crystal & space group & system & theory & remark & result \\
\hline
SrMgZnGa2 intermetallic & I-4m2 & - & r²SCAN & - & density of states within about 0.2 eV of the Fermi energy 0.395 states/eV per atom \\
V2MoS5Te & P3m1 & cell parameters taken from W2MoS5Te & r2SCAN+D3(BJ) & - & density of states within about 0.2 eV of the Fermi energy 0.246 states/eV per atom; near-EF spin polarization -70.28 %; maximum site-projected spin moment 0.985 μ_B \\
platinum antimonide Pt4Sb & I4/m & - & PBEsol & - & density of states within about 0.2 eV of the Fermi energy 0.928 states/eV per atom \\
ZnTl2 intermetallic & I4/mcm & cell parameters taken from ZnIn2 & PBEsol & - & density of states within about 0.2 eV of the Fermi energy 0.369 states/eV per atom \\
barium cadmium telluride BaCd3Te4 & Cmmm & - & PBEsol & - & density of states within about 0.2 eV of the Fermi energy 0.532 states/eV per atom \\
BaMgGa3 intermetallic & I-4m2 & - & r²SCAN & - & density of states within about 0.2 eV of the Fermi energy 0.342 states/eV per atom \\
MgSc2Zn intermetallic & Fm-3m & - & LDA & - & density of states within about 0.2 eV of the Fermi energy 1.078 states/eV per atom; avg. Fermi velocity vF 2.406 10⁵ m/s \\
gallium indium arsenide GaIn3As4 & P-3m1 & applied [1-100]–[0001] shear of +4.5% & LDA & doubtful & density of states within about 0.2 eV of the Fermi energy 0.440 states/eV per atom \\